First-principles data

compound  symmetry  system  theory  result
CuIn₂Pd₃  #123  -  rev-vdW-DF2  density of states within about 0.2 eV of the Fermi level 0.385 states/eV per atom
PS₂Ti₂  #166  -  HISS  density of states within about 0.2 eV of the Fermi level 0.365 states/eV per atom
Heusler AlPd₂Ti(110) surface  #225  slab thickness = 19.7 Å  optB86b-vdW  density of states within about 0.2 eV of the Fermi level 0.785 states/eV per atom
Ge₂Si₂Ti₅W(100) surface  #65  slab thickness = 3.5 Å  rev-vdW-DF2  density of states within about 0.2 eV of the Fermi level 1.369 states/eV per atom
PTeY₂(112̄0) surface  #166  slab thickness = 8.1 Å  HSE06  density of states within about 0.2 eV of the Fermi level 0.400 states/eV per atom
HfN₃NbTi(112̄0) surface  #156  slab thickness = 6.2 Å  GGA-PBEsol  density of states within about 0.2 eV of the Fermi level 0.534 states/eV per atom
Pd₃PtW₂  -  (110) surface slab, around 9 Å in thickness, indices relative to the ordered structure's axes, outermost Pd exchanged for Ag  WC  density of states within about 0.2 eV of the Fermi level 0.601 states/eV per atom
CoCu₄Pt(101̄0) surface  #164  slab thickness = 4.5 Å  HSE06  density of states within about 0.2 eV of the Fermi level 0.280 states/eV per atom; spin polarisation near the Fermi level 4.97 %; largest spin moment on one atom 2.126 μB